Calculated properties

According to LDA, a sheet of ordered VTe$_{1.5}$S$_{0.5}$ has a magnetic moment of 0.2 μB per atom.